compound, symmetry, case, theory, remark, result
Ti2N (dititanium nitride), P42/mnm, "interstitial sulfur (S(i)) diffusion, S sitting on an N site, N displaced, slowest direction, in-plane (001)", r2SCAN + harmonic transition-state theory, "not checked against measurements; the lowest interstitial has a host atom off its site, which may take a high barrier to reach; in the undisturbed crystal it would dissolve less, bind to vacancies more strongly and perhaps move faster; one saddle of the network is mostly a move of host atoms, with an assumed prefactor; reaching this path from the most stable site may cost more", log₁₀[D(100 °C)/(m² s⁻¹)] -45.3; log₁₀[D(400 °C)/(m² s⁻¹)] -28.2; log₁₀[D(800 °C)/(m² s⁻¹)] -20.2; apparent activation energy of the diffusion coefficient at 400 °C 2.84 eV; log₁₀[D₀/(m² s⁻¹)] at 400 °C -6.9
HBr-modified a-HfO2 (0.8 HBr per nm² added to the bare surface), -, "recoil ejection of Br from the surface, Br recoil perpendicular to and away from the surface, outermost site, 1 Br–Hf surface bond, cell area 1.19 nm², 0 K", r2SCAN molecular dynamics, "not checked against measurements; it probably comes clear as an ion, and the cost of making it neutral is counted; the fragment may still share charge with the slab where its flight was stopped; a learned potential made the glass; from the kinematics of one elastic head-on hit from behind, so not a sputtering threshold", He ion energy at which the maximum energy transfer equals the threshold recoil energy 30.4 eV; Ne ion energy at which the maximum energy transfer equals the threshold recoil energy 8.57 eV; Ar ion energy at which the maximum energy transfer equals the threshold recoil energy 6.21 eV; Kr ion energy at which the maximum energy transfer equals the threshold recoil energy 5.52 eV; Xe ion energy at which the maximum energy transfer equals the threshold recoil energy 5.87 eV; min. e-beam energy for threshold recoil 172 keV
cubic cadmium telluride, -, niobium dopant on a cadmium site, DFT-HSE06, "spin-orbit coupling matters here, and is left out; less sure for a partly filled d or f shell", (+/0) thermodynamic transition level above the valence band edge 1.51 eV; (+/0) thermodynamic transition level below the conduction band edge 0.06 eV
gaseous LaEt2(NH2)⁺, -, "doublet, cation of: amidodiethyllanthanum", ωB97X-D3(BJ), -, shortest centre–ligand La–C bond distance 2.401 Å; maximum centre-to-ligand La–C distance 2.877 Å; distance between La and N 2.219 Å; C–La–C valence angle 109 °; smallest ∠(C–La–N) 106 °; maximum bond angle θ(C-La-N) 111 °
"monoclinic HfO2 (space group P21/c) in which lanthanum substitutes for 12.5% of the cations, filling one by one consecutive cation layers normal to b of the polar phase, and 3.12% of the oxygen sites are left empty to compensate", -, unstrained Hf28La4O62 supercell, HSE06 on r2SCAN+rVV10 geometries, not checked against measurements, ΔE relative to the polar Pca2_1 phase -36.8 meV per formula unit
amorphous Ga-Zn-O with Ga:Zn = 1:5, -, "O atom (bonded to 1 Ga and 3 Zn at 1.84 to 2.11 Å), non-defective cell, melt-quench realization 3", r2SCAN with semicore states, such values missed their lab check; a learned potential made the glass, ¹⁷O quadrupolar coupling constant C_Q 2.40 MHz
"(2×1) O overlayer of 0.5 ML coverage on Mo(110), O in threefold hollows", -, "one impact of a neutral 25 eV Xe atom, incident along the surface normal, aim point 0.1 Å from the topmost Mo, trajectory 1.77 Å from one O (1.1 Å above the top) and 1.78 Å from another O (1.1 Å above the top), T = 0 K", r2SCAN molecular dynamics, "one trajectory, not a mean", "Xe projectile depth at deepest penetration (from the topmost host atom, positive downward) -1.49 Å; distance of closest approach between the projectile and any Mo atom 1.93 Å; distance of closest approach between the projectile and any O atom 2.31 Å; highest single-atom molybdenum recoil energy in the target 12.78 eV; highest single-atom oxygen recoil energy in the target 1.00 eV"
single Y adatom on the Ru(0001) surface, -, -, transition-state theory on RPBE with r2SCAN+rVV10's prefactor, the same calculation in r2SCAN+rVV10 missed its lab check on barriers, Γ_hop per path in the easiest direction at 25 °C 1.8e+09 s⁻¹; Γ_hop per path in the easiest direction at 100 °C 7.3e+09 s⁻¹; Γ_hop per path in the easiest direction at 250 °C 3.6e+10 s⁻¹; Γ_hop per path in the easiest direction at 400 °C 8.7e+10 s⁻¹
V2AlC (vanadium aluminum carbide), P63/mmc, "germanium diffusion by exchange with a vacancy, substitutional on the Al site, paired with V_Al", RPBE on r2SCAN geometries, not checked against measurements; activation energies built on it missed their lab check, "activation energy for migration within the (001) plane 0.80 eV; peak energy of the highest impurity–vacancy exchange step, measured from the most strongly bound impurity–vacancy pair 0.55 eV"
Br-terminated Si(100)-(2×1) (one Br per dimer atom), -, "one impact of a neutral 50 eV Ar atom, incident at 30° from the normal, on a line that passes 1.79 Å from Br 2.1 Å above the top and 1.40 Å from Si at the top, slab at 0 K, at the moment of the greatest force on the projectile", DFT-r2SCAN, "not checked against measurements; one trajectory, not a mean", potential energy V (zero for the slab at rest with the projectile far away) 24.97 eV
amorphous In2O3, -, "In atom (with a share of the trapped electrons; neighbours O at 2.13, 2.13, 2.21 and 2.27 Å; nearest metal In at 2.92 Å; 5.44 Å from the defect) at interstitial H (charge -1; as a hydroxyl; nearest metals In at 2.6 Å, In at 2.7 Å, In at 2.7 Å, In at 2.7 Å and In at 2.9 Å)", r2SCAN ΔSCF, "not checked against measurements; a learned potential made the glass; it may ionize in a larger cell; metals trap two of the electrons, and in HSE06 such forms are almost never as stable as charge +1; without the cell's charged background, about 0.2 eV higher per unit of positive charge", "E_B(In 3d) − ⟨E_B(In 3d, defect-free film)⟩ -0.56 eV"
dissociation of adsorbed HCHO into adsorbed HCO and H on Rh(111) with 1.9 preadsorbed Cp ligands per nm², -, periodic surface cell of 1.57 square nanometres, r2SCAN+rVV10//rev-vdW-DF2, the same calculation in rev-vdW-DF2 missed its lab check on clean surfaces' barriers; any barrier to entering the layer is left out; the slab's lower magnetic state isn't used, transition-state energy referenced to the vapor-phase reactant -1.33 eV
amorphous Ga-Zn-O with Ga:Zn = 2:1, -, "Zn atom (bonded to 3 O and 1 H; to 4 O without the defect; 1.75 Å from the defect) at an O vacancy holding one H (charge -1; as H on metal; the missing O was bonded to 2 Ga and 1 Zn; nearest metals Ga at 1.6 Å, Zn at 1.8 Å, Ga at 3.1 Å, Zn at 3.4 Å and Ga at 3.5 Å)", LAK on r2SCAN geometries, such values missed their lab check; a learned potential made the glass; metals trap two of the electrons, ⁶⁷Zn NQCC (C_Q) 13.5 MHz
Nb4N3, I4/mmm, "dissolved Zn, rich limits set by the pure elements or spontaneous vacancies, ignoring other compounds", DFT-r2SCAN, not checked against measurements; this route is in doubt, "equilibrium activation energy for diffusion by the interstitial mechanism, relative to its most stable site (Nb-rich limit) 5.20 eV; equilibrium activation energy for diffusion by the interstitial mechanism, relative to its most stable site (N-rich limit) 6.82 eV"
reaction AlH(CH3)2* → Al(CH3)2* + H* on Al/Sc-terminated Al3Sc(111) precovered with 2.5 (MeCp) per nm², -, periodic surface cell of 2.03 square nanometres, optB88-vdW//rev-vdW-DF2, "the same calculation in rev-vdW-DF2 missed its lab check on clean surfaces' barriers; the surface itself rearranges; the layer rearranges into a higher form than its reference, and a lower one may exist; may include a further rebuilding of the surface", reaction barrier measured from the adsorbed reactant 0.26 eV; reverse E_a relative to isolated adsorbed products 0.37 eV; transition-state energy referenced to the vapor-phase reactant -1.01 eV
gaseous CrO2Cl2, -, name: dichlorodioxochromium, binary-encounter-Bethe (BEB) theory on G0W0 levels//ωB97X-D3(BJ), not checked against measurements, total electron impact ionisation cross-section at 200 eV 10.2 Å²; total electron impact ionisation cross-section at 500 eV 6.24 Å²; total electron impact ionisation cross-section at 1000 eV 3.86 Å²